Simulation summary

BeCdSn2P4 [I-4], (103) surface
functional: r2SCAN+rVV10
remark: may be polar
surface energy: 0.98 J/m2

tetragonal V4BaO9 [P4/n]
functional: r2SCAN+U
net magnetic moment: 0.00 μB/atom